Calculated properties

CuLiSe₄Y₂ (Pmc2₁) | r²SCAN | enthalpy of formation -1.66 eV atom⁻¹
IrSiSe (P21/c) | HSE | calculated band gap 1.62 eV
Fe₂Se₅Sn (P1̄), nonmagnetic calculation | r2SCAN+rVV10 | density 6.81 g/cm3 | cohesive energy of the solid 3.67 eV atom⁻¹
Bi₄NaO₁₀Re (P1̄) | HSE | enthalpy of formation -1.30 eV atom⁻¹